DFT results

Compound & Case & Method & Remark & Result \\
\hline
HCOOH adsorbed on the bare (110) facet of W & 0.88 intact molecules per nm² & r2SCAN+rVV10 & - & length of the shortest adsorbate-to-surface O-W bond 2.11 angstrom; length of the shortest adsorbate-to-surface C-W bond 2.19 angstrom; largest Δd(C-O) on adsorption 0.238 angstrom; largest Δd(C-H) on adsorption -0.006 angstrom; largest Δd(O-H) on adsorption 0.001 angstrom \\
clean monoclinic WO3(001) substrate after H2O adsorption & 0.92 intact molecules per nm² & r2SCAN+rVV10 & - & length of the shortest adsorbate-to-surface O-W bond 2.29 angstrom; shortest hydrogen bond (O-H···O), adsorbate H to acceptor 1.93 angstrom; largest Δd(O-H) on adsorption 0.016 angstrom \\
H2O(ads) on the clean (001) surface of tetragonal W2N isotypic with β-Mo2N & 0.68 intact molecules per nm² & rev-vdW-DF2 & the surface is metastable, as it has a lower form & length of the shortest adsorbate-to-surface O-W bond 2.25 angstrom \\